First-principles data

ZrScN₂ (P4/mmm, #123)
functional: MS2
remark: doubtful: it includes the strain energy of another functional's geometry
mixing energy relative to ZrN and ScN in the Fm3̄m structure: -43.36 meV atom⁻¹